DFT results

Q: What does r²SCAN give for D022 TaPd3?
A: The near-Fermi-level density of states (DOS, window half-width ≈ 0.4 eV) is 0.361 states/eV per atom.

Task: estimate the GGA-PBEsol result for Hg substituting for Au in AuCu3Al2 (C2/c) (1 in 8).
Answer: near-Fermi-level density of states (DOS, window half-width ≈ 0.4 eV) 0.225 states/eV per atom

Task: estimate the GGA-PBEsol result for ZrCr6Ge6 (P6/mmm).
Answer: near-Fermi-level density of states (DOS, window half-width ≈ 0.4 eV) 0.839 states/eV per atom, isotropic shear modulus μ (Hill approximation) 118.3 GPa, VRH-averaged elastic modulus E 295.0 GPa, elastic modulus C11 351.0 GPa, elastic modulus C12 115.9 GPa and elastic modulus C13 100.2 GPa

Task: estimate the r²SCAN result for a neutral Zr vacancy (site 2 of 2) in Zr4SnC2Se (P-6m2) (32-atom cell) (remark: doubtful).
Answer: near-Fermi-level density of states (DOS, window half-width ≈ 0.4 eV) 0.271 states/eV per atom

Q: What does GGA-PBEsol give for a neutral In vacancy in Hf2InC MAX phase (P63/mmc) (32-atom cell)?
A: The near-Fermi-level density of states (DOS, window half-width ≈ 0.4 eV) is 0.379 states/eV per atom.

Q: What does mBEEF give for a hafnium substitutional on zirconium (site 2 of 2) in Zr4GaC2P (P-6m2) (x_Hf = 6.25%)?
A: The near-Fermi-level density of states (DOS, window half-width ≈ 0.4 eV) is 0.359 states/eV per atom.

Q: What does HSE06 give for a gallium substitutional on aluminum (site 1 of 3) in TiAl5 (C2/m) (1 out of 30)?
A: The near-Fermi-level density of states (DOS, window half-width ≈ 0.4 eV) is 0.473 states/eV per atom.

Task: estimate the SCAN result for MgPt4Zn2Ge (P4/mmm).
Answer: near-Fermi-level density of states (DOS, window half-width ≈ 0.4 eV) 0.254 states/eV per atom